First-principles data

rev-vdW-DF2 run on Sr3Al2Sn2 (space group Immm) finished: computed band gap = 0.00 eV
r2SCAN+D3(BJ) run on HfZr2Se2Te4 (space group Cm, no. 8), sheet, 2 layers finished: computed band gap = 0.00 eV
HSEsol run on Hf2Ti2VSe10 (space group C2/m, no. 12) finished: computed band gap = 0.00 eV
LAK run on FrRbK2Br4 (space group P2/m, no. 10) finished: computed band gap = 4.51 eV
DFT-PBEsol run on YCo2Ga2(100) surface (space group I4/mmm, no. 139), 6.0 Å film finished: computed band gap = 0.00 eV
DFT-HSE06 run on CaNi2Ga2, (100) film, about 8 Å thick finished: computed band gap = 0.00 eV
rev-vdW-DF2 run on Ba2TaN3 (space group C2/c, no. 15) finished: computed band gap = 2.04 eV
CAM-B3LYP run on Cd5S2Se3 (space group Cm) finished: computed band gap = 4.44 eV
HSEsol run on Lu2BiO2(101) surface (space group I4/mmm, no. 139), 3.6 Å film finished: computed band gap = 0.00 eV; vs observed: bulk Lu2BiO2 (ThCr2Si2 type, I4/mmm): band gap 0 eV (a metal, no gap)
SG4 run on MoZn3(0001) surface (space group P63/mmc, no. 194), 15.5 Å film finished: computed band gap = 0.00 eV
HSEsol run on vanadium monophosphide (VP) (space group I41md, no. 109) finished: computed band gap = 0.00 eV
DFT-HSE06 run on LaScP(100) surface (space group I4/mmm, no. 139), 8.3 Å film finished: computed band gap = 0.00 eV
HSEsol run on Ti2VSn2S10 (space group C2/m, no. 12), sheet, 1 layer finished: computed band gap = 0.81 eV
DFT-HSE06 run on BaPd2GeAs (space group I4/mmm, no. 139) finished: computed band gap = 0.00 eV
vdW-DF2 run on lead(IV) oxide (PbO2), (110) film, about 9 Å thick finished: computed band gap = 0.32 eV
HISS run on GaAlBAs3(100) surface (space group Imm2, no. 44), 3.8 Å film finished: computed band gap = 2.22 eV